Simulation summary

rhombohedral InGa2AlSe6 (R3, No. 146); PBEsol; formation energy per atom: -0.51 eV/atom